Calculated properties

* unsupported 8-cation-layer (101) slab cleaved from ferroelectric o-HfO2 (Pca21), polar axis c, with 1 × (O replaced by NH) on each face per 36 Å² cell: r2SCAN on r2SCAN+rVV10 geometries (remark: not checked against measurements; it may have no barrier to the lower form; sensitive to the arrangement of H; only metastable) vacuum-level shift on going from the negatively to the positively polarised face -1.88 eV
* unsupported 5-cation-layer (111) slab cleaved from ferroelectric o-Hf0.5Zr0.5O2 (Pca21), polar axis c, Hf and Zr in alternate planes, with 1 HCl taken up on each face per 45 Å² cell: r2SCAN on r2SCAN+rVV10 geometries (remark: not checked against measurements; sensitive to the arrangement of H) vacuum-level shift on going from the negatively to the positively polarised face -1.60 eV
* unsupported 8-cation-layer (101) slab cleaved from ferroelectric o-ZrO2 (Pca21), polar axis c, in-plane lattice relaxed, with areas as cut, with 1 × (OH⁻ added on the positive face and H⁺ added on the negative face) per 37 Å² cell: PBEsol on r2SCAN+rVV10 geometries (remark: not checked against measurements; sensitive to the arrangement of H) vacuum-level shift on going from the negatively to the positively polarised face -0.09 eV